Formula & Symmetry & Theory & Magnetic moment [μB per atom] \\
\hline
Ni$_2$AlSi$_3$ & #20 & r2SCAN & 0.00 \\